First-principles data

According to PBEsol on rescaled r2SCAN geometries, (001) cleavage through a layer of substitutional Nb on Mo sites in moly disilicide (I4/mmm, tetragonal) (C11b structure, Nb sheet of 2.44 nm⁻² or 1 per 4 primitive surface cells, uncharged cell, fracture plane between atomic layers spaced 1.33 Å, Si outermost on each face) (remark: not checked against measurements) has a change in the rigid work of separation per Nb atom (from the pure crystal's) of -0.11 eV, a peak traction (in rigid separation, estimated at r2SCAN's peak opening) of 35.1 GPa and a relative change in the peak traction (from the pure crystal's, estimated at r2SCAN's peak opening) of -2.0 %.